Calculated properties

r2SCAN + Boltzmann transport with a constant mean free path run on BaTl4 [C2/m], r2SCAN structure, axes b < c < a (remark: this method missed its lab check; the bands' parts of the mean Hall coefficient nearly cancel, so unequal scattering could change even its sign) finished: 295 K ordinary Hall coeff. (low field, avg. over directions, − for electrons, + for holes) = 5.13 ×10⁻¹⁰ m³/C
ωB97M-V/SMD//B3LYP-D4 run on fifth intermediate in the aqueous cleavage of the Si-N bond of Si(NH2)2F-NHSiH3 (a cluster model of silicon nitride) by NH2OH (by its O), 3 further explicit waters, etchant at 1 mol/L, associative path; at this point: adduct finished: Wiberg index of the scissile Si–N bond to the leaving group = 0.65, intrinsic atomic orbital partial charge on the central silicon atom = 1.79 e, IAO-derived partial atomic charge on the N being displaced = -1.19 e
HSE06 on r2SCAN geometries run on am-InGaZnO4, O atom (bonded to 2 In, 1 Ga and 1 Zn; 3.25 Å from the defect) at interstitial H (charge +1; as a hydroxyl; nearest metals Ga at 2.5 Å, Zn at 2.5 Å, Zn at 2.7 Å, Ga at 2.7 Å and Ga at 2.8 Å) (remark: such values missed their lab check; a learned potential made the glass; includes a lasting rearrangement of the glass) finished: NQCC C_Q for ¹⁷O = -2.45 MHz
RPBE//rev-vdW-DF2 run on SiH2F* → SiHF* + H* on the Si-terminated tetragonal MoSi2(112) surface (remark: not checked against measurements) finished: reaction energy with each species adsorbed separately = -0.16 eV
optB88-vdW//rev-vdW-DF2 run on the reaction Mo(NH2)F3* → MoF3* + NH2* on Mo/N-terminated β-Mo2N(001) (remark: this method puts whole depositions too far uphill) finished: reaction energy with each species adsorbed separately = 0.72 eV
r2SCAN-D4//ωB97X-D3(BJ) run on gas-phase negative ion formation via e⁻ + SiCl(NH2)2 → Si(NH2)2 + Cl⁻ (remark: not checked against measurements) finished: thermodynamic energy threshold E_thr at 0 K = -0.53 eV
DFT-r2SCAN run on amorphous indium zinc oxide with an atomic In:Zn ratio of 1:3, In atom (bonded to 5 O and 1 H; to 5 O without the defect; 1.87 Å from the defect) at interstitial H (charge -1; as H on metal; nearest metals Zn at 1.7 Å, In at 1.9 Å, Zn at 2.6 Å, Zn at 2.8 Å and Zn at 3.2 Å) (remark: such values missed their lab check, which had only other elements; a learned potential made the glass; usually not the lowest form at this charge) finished: ¹¹⁵In quadrupolar coupling constant C_Q = 202 MHz, electric-field-gradient (EFG) asymmetry η = 0.54
DFT-r2SCAN run on H interstitial in amorphous Ga-Zn-O (Ga:Zn = 1:5), defect charge -1, H bridging two Zn at 1.62 and 1.71 Å, H to nearest O 2.53 Å (remark: a learned potential made the glass; this method's wavenumbers just missed their lab check) finished: highest harmonic wavenumber of H = 1577 cm^-1, QTAIM charge of H = -0.42 e
r2SCAN-D4//ωB97X-D3(BJ) run on the gas-phase dissociative electron attachment e⁻ + BI → B⁻ + I (remark: not checked against measurements) finished: thermodynamic energy threshold E_thr at 0 K = 2.90 eV
scalar-relativistic MP2 run on two-atom system of uncharged C and In in free space, lowest-lying state found, central collision (b = 0), energy in the centre-of-mass frame (remark: not checked against measurements) finished: internuclear separation at closest approach for E = 1000 eV = 0.4216 Å, internuclear separation at closest approach for E = 3000 eV = 0.2695 Å
rev-vdW-DF2 run on AbA BcB CaC AbA BcB CaC AbA BcB-stacked 8-layer MoSe2, stacking listed bottom to top, anions in uppercase (remark: not checked against measurements) finished: atom-averaged electrostatic potential of layer 2 minus that of layer 1 (counting from the bottom) = -43.8 mV, atom-averaged electrostatic potential of layer 3 minus that of layer 2 (counting from the bottom) = -55.1 mV, atom-averaged electrostatic potential of layer 4 minus that of layer 3 (counting from the bottom) = -55.0 mV, atom-averaged electrostatic potential of layer 5 minus that of layer 4 (counting from the bottom) = -54.8 mV, atom-averaged electrostatic potential of layer 6 minus that of layer 5 (counting from the bottom) = -54.9 mV, atom-averaged electrostatic potential of layer 7 minus that of layer 6 (counting from the bottom) = -55.1 mV
r2SCAN+rVV10//rev-vdW-DF2 run on the reaction CH3CH* → CH3* + CH* on W(110) (remark: the same calculation in rev-vdW-DF2 missed its lab check) finished: forward activation barrier from the adsorbed reactant = 0.93 eV
PBEsol on r2SCAN+rVV10 geometries run on unsupported 5-cation-layer (111) slab cleaved from ferroelectric o-ZrO2 (Pca21), polar axis: c, cell: 1x2 (92 Å²), positive face: F⁻ added, negative face: F replaces O, 3 of each per cell (remark: not checked against measurements; includes the effect of the field from its faces' net charge) finished: surface excess energy per unit area, averaged over the top and bottom surfaces and referenced to the crystal and free HF and H2O at 0 K = 0.591 J m-2, excess energy over the bulk monoclinic (P21/c) polymorph and free HF and H2O molecules at 0 K = 221.1 meV per cation, energy change ΔE on adding charges to the faces of the bare film by uptake of HF and loss of H2O (per pair, negative when favoured) = -2.665 eV
transition-state theory on PBEsol with r2SCAN+rVV10's prefactor run on lone Al adatom at a B-type step edge on the Al(111) surface (remark: the same calculation in r2SCAN+rVV10 missed its lab check on barriers) finished: hopping rate per path for step descent at 25 °C = 3.2e+09 s⁻¹, hopping rate per path for step descent at 100 °C = 1.2e+10 s⁻¹, hopping rate per path for step descent at 250 °C = 5.3e+10 s⁻¹
r2SCAN+rVV10//rev-vdW-DF2 run on solid Cu(C5H2F7N2)2 (C5H2F7N2 has SMILES N=C(C(F)=C([NH-])C(F)(F)F)C(F)(F)F), molecular crystal, space group P-1, Z = 4 in the primitive cell (remark: the same calculation in rev-vdW-DF2 missed its lab check on differences between like compounds) finished: static-lattice sublimation energy = 147.6 kJ mol⁻¹, sublimation enthalpy at 298 K from the static energy with a −2RT correction = 142.6 kJ mol⁻¹
r2SCAN ΔSCF on r2SCAN+rVV10 geometries run on hydroxylated (0001) surface of α-Al2O3 with a bridging OH density of 15.3 nm⁻², C atom (in C13H17HfO; bonded to 3 C and Hf) of the adsorbed product of the step O-H* + Hf(MeCp)2Me(OMe) → O-Hf(MeCp)2(OMe)* + CH4, adsorbate coverage of 0.73 per nm² (remark: not checked against measurements; the product may have lower forms) finished: core-level C 1s binding-energy shift (relative to C bonded to 3 C and Hf in gaseous Hf(MeCp)2Me(OMe)) = -1.42 eV, initial-state part of the C 1s shift (relative to C bonded to 3 C and Hf in gaseous Hf(MeCp)2Me(OMe)) = -0.66 eV, final-state (screening) part of the C 1s shift (relative to C bonded to 3 C and Hf in gaseous Hf(MeCp)2Me(OMe)) = -0.76 eV